[RPBE against the same structure] hexagonal AgKS (P6_3/mmc, no. 194), compare: structure: E − E_ref (RPBE, ref: lower-energy structure in the trial report) = 101 meV per atom
[RPBE against the same structure] monoclinic LuLiO2 (P2_1/c, no. 14), compare: structure: E − E_ref (RPBE, ref: lower-energy structure in the trial report) = 79 meV per atom
[RPBE against the same structure] hexagonal SnZnLa (P-6m2, no. 187), compare: structure: E − E_ref (RPBE, ref: lower-energy structure in the trial report) = 33 meV per atom
[RPBE against the same structure] trirutile magnesium tantalate, compare: structure: E − E_ref (RPBE, ref: lower-energy structure in the trial report) = 9 meV per atom
[RPBE against the same structure] tetragonal Ir2YSi2 (P4/nmm, no. 129), compare: structure: E − E_ref (RPBE, ref: lower-energy structure in the trial report) = 20 meV per atom
[RPBE against the same structure] rhombohedral zirconium oxysulfide (R-3m, no. 166), compare: structure: E − E_ref (RPBE, ref: lower-energy structure in the trial report) = 34 meV per atom
[RPBE against the same structure] hexagonal cesium nickel fluoride, compare: structure: E − E_ref (RPBE, ref: lower-energy structure in the trial report) = -31 meV per atom
[RPBE against the same structure] orthorhombic CoTaGe (Pnma, no. 62), compare: structure: E − E_ref (RPBE, ref: lower-energy structure in the trial report) = 77 meV per atom
[RPBE against the same structure] rocksalt tin monosulfide (Fm-3m, no. 225), compare: structure: E − E_ref (RPBE, ref: lower-energy structure in the trial report) = 59 meV per atom
[RPBE against the same structure] TaON (P21/m), compare: structure: E − E_ref (RPBE, ref: lower-energy structure in the trial report) = 64 meV per atom
[RPBE against the same structure] monoclinic manganese dioxide (P2/m, no. 10), compare: structure: E − E_ref (RPBE, ref: lower-energy structure in the trial report) = -9 meV per atom
[RPBE against the same structure] ThSi2-type barium digermanide, compare: structure: E − E_ref (RPBE, ref: lower-energy structure in the trial report) = 45 meV per atom
[RPBE against the same structure] orthorhombic iron borate (Pnma, no. 62), compare: structure: E − E_ref (RPBE, ref: lower-energy structure in the trial report) = 20 meV per atom
[RPBE against the same structure] α-quartz germanium dioxide (P3_121, no. 152), compare: structure: E − E_ref (RPBE, ref: lower-energy structure in the trial report) = -83 meV per atom
[RPBE against the same structure] orthorhombic zinc aluminum selenide (Amm2, no. 38), compare: structure: E − E_ref (RPBE, ref: lower-energy structure in the trial report) = 43 meV per atom
[RPBE against the same structure] CaTa2O6 (Pmc21), compare: structure: E − E_ref (RPBE, ref: lower-energy structure in the trial report) = 20 meV per atom
[RPBE against the same structure] quartz-type boron phosphate, compare: structure: E − E_ref (RPBE, ref: lower-energy structure in the trial report) = 53 meV per atom
[RPBE against the same structure] hexagonal IrHfSi (P-62m, no. 189), compare: structure: E − E_ref (RPBE, ref: lower-energy structure in the trial report) = 32 meV per atom
[RPBE against the same structure] cubic scandium fluoride (Pm-3m, no. 221), compare: structure: E − E_ref (RPBE, ref: lower-energy structure in the trial report) = -135 meV per atom
[RPBE against the same structure] orthorhombic uranium borocarbide (Pnma, no. 62), compare: structure: E − E_ref (RPBE, ref: lower-energy structure in the trial report) = 20 meV per atom